With r2SCAN ΔSCF on r2SCAN+rVV10 geometries, we obtain for a surface Al atom (bonded to 5 O, and to O of the adsorbate; 1.9 Å below the adsorbate-free surface's top heavy atom) beside intact adsorbed SiPh(OMe)3 on amorphous Al2O3 with 7.2 OH per nm² (coverage 0.45 per nm²) (remark: its lab check passed, but had no case like this; one small patch, and a learned potential made the glass; the surface is metastable, as it has a lower form) an Al 2p3/2 chemical shift referenced to the substrate's own Al 2p3/2 line of 0.78 eV, an Al 2p3/2 CLS in the initial-state approximation, relative to the substrate peak of 0.67 eV and a ΔBE_final(Al 2p3/2) vs. substrate peak of 0.11 eV.